Formula	Space group	System	Theory	Remark	⁹¹Zr Fermi contact term A_iso [MHz]
HfZrO4	Pc	La on Zr's site next to Si on Hf's site, polar orthorhombic phase, Hf and Zr in alternate (001) planes, charge 0, spin 1/2, about C1 symmetry, nucleus: Zr with 7 O at 2.03 to 2.41 Å, 2.05 Å from the atom with the most spin	DFT-HSE06	a lower, rearranged state exists; the isotropic part is numerically unsure by about 3 MHz; the isotropic part lacks core polarization	8.65